Calculated properties

crystal & case & theory & remark & binding energy E_b of the oxygen 1s level with respect to the vacuum level of the surface without adsorbates (calibrated to one measured line) [eV] & O 1s CLS relative to the substrate component [eV] \\
\hline
amorphous SiO2 with a surface OH density of 4.1 nm⁻² & surface O atom (bonded to Si, and to W of the adsorbate; 0.4 Å below the adsorbate-free surface's top heavy atom) beside the adsorbed product of the step O-H* + O-W(NtBu)2(NMe2)* → (O)2W(NtBu)2* + HNMe2 (earlier: W(NtBu)2(NMe2)2 binds at O-H and loses NMe2 as HNMe2), surface concentration Γ = 0.69 nm⁻² & HSE06 ΔSCF on r²SCAN+rVV10 geometries & its lab check passed, but had no case like this; one small patch, and a learned potential made the glass; the surface is metastable, as it has a lower form; the product may have lower forms & 537.06 & -1.11 \\